## L12 CrPt3 (space group Pm-3m), Li substituting for Cr, 1 in 8
BEEF-vdW results
remark: doubtful: it includes the strain energy of another functional's geometry
ΔE_sub: -0.59 eV

## IrIn2 (space group Fm-3m)
PBEsol results
volume per atom: 21.1 A^3/atom

## AlPO4 (space group Cmcm), Sn substituting for P, 1 in 8
optB88-vdW results
calculated largest energy gap near the Fermi level: 4.131 eV
calculated energy of the lowest unoccupied state relative to the highest occupied state: 0.000 eV
measured: undoped AlPO4 (phase not stated): optical gap 8.1 eV

## Zr6Sn2Ge (space group P-62m)
TM results
formation enthalpy: -0.74 eV atom⁻¹